DFT results

low-density amorphous InGaZnO4 (5.53 g/cm³), O atom (bonded to 2 In and 2 Zn; 3.22 Å from the defect) at interstitial H (charge +1; as a hydroxyl; nearest metals Ga at 2.4 Å, In at 2.7 Å, Ga at 2.8 Å, Zn at 2.9 Å and In at 3.5 Å)
functional: r²SCAN
remark: such values missed their lab check; a learned potential made the glass; the sign means little, as η is near 1
NQCC C_Q for ¹⁷O: -2.85 MHz
ηQ: 0.91